Calculated properties

Formula & Space group & Functional & Result & experimental value \\
\hline
Sc$_2$Te$_3$ & R$\bar{3}$c & r²SCAN+rVV10 & energy above the convex hull 37 meV atom⁻¹; cohesion energy 4.59 eV/atom; ρ 5.22 g/cc; formation enthalpy with spin-orbit coupling -1.396 eV/atom & Sc2Te3 (phase not stated): cohesive energy 4.38 eV per atom (heats of formation), density 5.29 g/cm³ \\
MnHg$_2$NaCl$_8$ & P$\bar{1}$ & r²SCAN+U+rVV10 & E$_{form}$ -1.12 eV/atom & - \\
AlCo$_2$Gd$_2$ & Immm & r²SCAN & magnetization 1.58 T; spin polarization at E$_F$ 31 % & - \\
AlCo$_3$Fe$_2$ & Cmmm & r²SCAN & reflectivity for light of wavelength 450 nm 53 %; reflectivity for light of wavelength 550 nm 55 %; reflectivity for light of wavelength 633 nm 55 %; reflectivity for light of wavelength 650 nm 56 % & - \\